When NbWS4 (P-6m2) (+2% biaxial strain in the (0001) plane) is calculated with GFN1-xTB (tight binding), the calculated electronic band gap is 0.00 eV.
When CsLiSnN₂ (P4̄m2) (ε_biax = -0.5% in the (001) plane) is calculated with PBE0@PBE, the calculated electronic band gap is 2.29 eV.